Task: estimate the r2SCAN meta-GGA result for cubic Be2Fe (space group #227).
Answer: modulus of rigidity 153 GPa and E 345 GPa

Task: estimate the r2SCAN+U result for tetragonal GeMnO4 (space group #109).
Answer: modulus of rigidity 141 GPa and E 356 GPa

Task: estimate the r2SCAN meta-GGA result for tetragonal Be8Mn3Ni14Si3 (space group #123).
Answer: modulus of rigidity 93 GPa and E 240 GPa

Q: What does r2SCAN meta-GGA give for tetragonal La3Mn2N6 (space group #139)?
A: The modulus of rigidity is 77 GPa and the E is 199 GPa.

Q: What does r2SCAN+rVV10 give for tetragonal BiCoRh (space group #119)?
A: The modulus of rigidity is 19 GPa and the E is 54 GPa.

Q: What does r2SCAN meta-GGA give for Mn2FeGa (space group Cmcm)?
A: The modulus of rigidity is 60 GPa and the E is 152 GPa.

Task: estimate the r2SCAN meta-GGA result for ZrTi5C3 (space group C2/m).
Answer: modulus of rigidity 106 GPa and E 267 GPa

Q: What does r2SCAN meta-GGA give for tetragonal PaSb2ThZr2 (space group #107)?
A: The modulus of rigidity is 35 GPa and the E is 94 GPa.

Task: estimate the r2SCAN meta-GGA result for cubic GeSe (germanium selenide) (space group #198).
Answer: modulus of rigidity 12.4 GPa and E 29.3 GPa

Q: What does r2SCAN+rVV10 give for cubic CaCr3Cs4I12 (space group #204)?
A: The modulus of rigidity is 13 GPa and the E is 32 GPa.

Task: estimate the r2SCAN meta-GGA result for tetragonal Ag2Se2Sr (space group #141).
Answer: modulus of rigidity 14 GPa and E 38 GPa

Task: estimate the r2SCAN meta-GGA result for Ta2MnNi6Ga3 (space group I4/mmm).
Answer: modulus of rigidity 47.7 GPa and E 132 GPa